Computed values

Compound & Space group & System & Method & Calculated band gap [eV] \\
\hline
SnSiGeO$_{6}$ & P1, #1 & +2.4% equibiaxial strain in (010), other strain components zero & HSE06@PBE & 4.83 \\